Computed values

marcasite-type RuTe2 [Pnnm], +2.4% axial strain in the [100] direction | DFT (PBE) | uniaxial stress (tension positive): 2.935 GPa